Simulation summary

Within rev-vdW-DF2, SiH₄ adsorbed on silicon-terminated RhSi(011) with the MnP structure (lattice axes b < a < c) and a precoverage of 15.2 Si per nm² (surface cell area 1.58 nm²) is found to have a net Bader charge of the adsorbate of -0.03 e, an adsorption-induced work function change of -0.04 eV and a highest harmonic wavenumber of the adsorbate of 2177 cm⁻¹.